At the r2SCAN+rVV10 level, intermetallic Ni$_{4}$AgPdSn$_{8}$ (C2/m) shows a density of states within about 0.4 eV of the Fermi level of 0.329 states/eV per atom and an energy of mixing from Ni2AgSn4 and Ni2PdSn4 in the R-3m structure of -0.206 meV/atom. According to r2SCAN+D3(BJ), an isolated sheet of In$_{3}$Ga$_{3}$SeTe$_{5}$ (Cm) (2-layer slab) (remark: doubtful) has an electron affinity of 3.65 eV.